{"formula": "α-cristobalite SiO2(101) surface with 4.9 single silanol groups per nm²", "case": "Hf atom (in Cl2H2HfN; bonded to N and 2 Cl, and to 2 O of the surface) of the adsorbed product of the step O-HfCl3* + NH3 → O-HfCl2(NH2)* + HCl (earlier: HfCl4 binds at O-H and loses Cl as HCl), areal coverage of 0.61 per square nanometer", "xc": "PBEsol ΔSCF on r²SCAN+rVV10 geometries", "remark": "not checked against measurements; the product may have lower forms; less sure for a transition metal in a compound", "Hf 4f7/2 XPS peak shift in binding energy, referenced to Hf with 4 bonded Cl neighbours in HfCl4 vapour [eV]": -1.29}
{"formula": "electron-impact production of F⁺ from gaseous BaF with neutral Ba and 2 free electrons in the final state", "xc": "B2GP-PLYP-D3(BJ)//ωB97X-D3(BJ)", "remark": "not checked against measurements", "0 K thermochemical threshold energy [eV]": 23.26}